Calculations on HfNb$_{3}$ [P2/m] with RPBE yield a mean density of states in a window of roughly ±0.2 eV centred on E$_{F}$ of 1.403 states/eV per atom.